Calculated properties

When Mo3Cu (Immm) is calculated with r2SCAN+SOC, the density of states within about 0.2 eV of the Fermi level is 0.742 states/eV per atom and the mean Fermi velocity is 4.166 10⁵ m/s.